First-principles data

r2SCAN predicts that BaTiRuO6 [#162] has a density of states within about 0.4 eV of the Fermi energy of 0.775 states/eV per atom and an energy difference ΔE with respect to the P312 ordered configuration of 94.68 meV/atom.